crystal & system & theory & remark & energy of the reaction-path starting point relative to the neutral site and H2 at infinite separation [eV] & energy of the transition state with respect to the neutral site plus free H2 [eV] & energy of the final state with respect to the neutral site plus free H2 [eV] \\
\hline
regular Al-O bond near the interface of Al2SiO5 on GaN(0001) & 1.4 Å into the amorphous Al2SiO5 from interface 1, the Ga face, (0001), of GaN against Al2SiO5, total charge 0, reaction: Al-O + H2 → Al-H + H-O & HSE06 & one path at one site in one model; the bonds that change differ from those named; not checked against measurements & 0.66 & 3.24 & 2.62 \\
O vacancy near the interface between amorphous Al2O3 and monolayer WSe2, Al2O3 on top & 1.7 Å into the amorphous Al2O3 from interface 1, total charge 0, reaction: the O vacancy + H2 → 2 H on its cations & HISS & one path at one site in one model; an end point may not be fully relaxed; may include a change elsewhere in the stack; not checked against measurements & 0.43 & 1.59 & -0.32 \\